Simulation summary

When V₁₁Mn₈Al₅ in C2/m, no. 12 is calculated with r2SCAN, the bulk modulus is 104 GPa.
When MgTeO₄ in P2₁/c, no. 14 is calculated with HSE06, the calculated Eg is 3.4 eV.
When CuSnP in R3m, no. 160 is calculated with HSE06+D3, the ΔHf is 0.0 eV/atom.
We ran r2SCAN+U+rVV10 on Y₂CoSnO₆ in P2₁/m, no. 11 and found that its ΔHf is -2.8 eV/atom.
We ran r2SCAN+rVV10 on Al₂Ge₂TeSe in R3m, no. 160 and found that its bulk modulus is 35 GPa.
When NaZnP in P6₃/mmc, no. 194 is calculated with r2SCAN, the bulk modulus is 46 GPa.
When W₂Al₄Si in P2/m, no. 10 is calculated with r2SCAN, the net spin moment is 0.0 μ_B/atom.
We ran r2SCAN on Cr₂GaGe in P4/nmm, no. 129 (remark: the magnetic order is undecided) and found that its net spin moment is 0.7 μ_B/atom.
We ran r2SCAN+rVV10 on Ag₃PtSbTe₄ in P3̄m1, no. 164 and found that its ΔHf is -0.1 eV/atom.
When Sc2Si5Sb3 in P3m1 is calculated with r2SCAN+rVV10, the ΔHf is -0.3 eV/atom.
When BaCo₄N₂ in C2/m, no. 12 is calculated with r2SCAN (remark: the magnetic order is undecided), the site magnetic moment (max.) is 2.01 μB, the saturation magnetisation μ_0M_s is 0.90 T, the abs(P(EF)) is 42 % and the lowest energy among non-FM spin configurations, referenced to FM is 0.0 meV per magnetic atom.
When BaMn₃Se₄ in Ama2, no. 40 is calculated with r2SCAN, the cell volume per atom is 28 Å3/atom.
When Bi₂VTe₅ in Pm, no. 6 is calculated with r2SCAN+rVV10, the site magnetic moment (max.) is 2.44 μB, the saturation magnetisation μ_0M_s is 0.00 T and the lowest energy among non-FM spin configurations, referenced to FM is -8 meV per magnetic atom.
We ran r2SCAN on ZnMoN₂ in P6₃mc, no. 186 and found that its density is 7.52 g/cm3 and its cohesive energy per atom is 4.59 eV/atom.
When MoSbO₅ in P2₁/c, no. 14 is calculated with r2SCAN+rVV10, the density is 6.20 g/cm3, the decomposition energy (negative if stable) is 82 meV per atom, the cohesive energy per atom is 5.08 eV/atom and the electronic DOS g(EF) is 0.17 per eV per atom.
When NaGeRuO₅ in C2/c, no. 15 is calculated with HSE06, the calculated Eg is 2.2 eV.